Computed values

With EAM (force field), we obtain for Al2Cu [I4/mmm] (at 12 GPa) (remark: without LO-TO splitting) a highest Γ-point phonon frequency of 373 cm^-1.
Calculations on AgCoSnO4 [Imma] with PBE+U yield a maximum site-projected spin moment of 0.000 μ_B.
With DFT-PBEsol, we obtain for MnAs [Pnma] (-1.5% biaxial strain in the (001) plane) an average DOS within approximately ±0.2 eV of the Fermi level of 0.524 states/eV per atom, a degree of spin polarisation around E_F of -46.53 %, a maximum site-projected spin moment of 1.612 μ_B, a strain energy of 5.007 meV per atom and a direction-averaged in-plane stress σ_ip (positive for tension) of -4.148 GPa. In the lab, unstrained MnAs (NiAs type, P63/mmc) shows an ordered moment of 3.4 μB (for Mn).
Calculations on Heusler ZnCo2Ge with DFT-PBEsol yield an average DOS within approximately ±0.2 eV of the Fermi level of 0.660 states/eV per atom, a ⟨v_F⟩ of 2.606 10⁵ m/s, a Drude ħω_p (rms average over x, y and z) of 4.281 eV and a direction-averaged resistivity scaling figure of merit (ρ_0λ) of 12.57 10⁻¹⁶ Ω m².